InGaMgO4 [R3m, No. 160], uniaxial ε_[0001] = +1%, ε⊥ = 0 / PBEsol / strain energy Es: 0.718 meV atom⁻¹ / axial stress under uniaxial loading (tensile positive): 2.343 GPa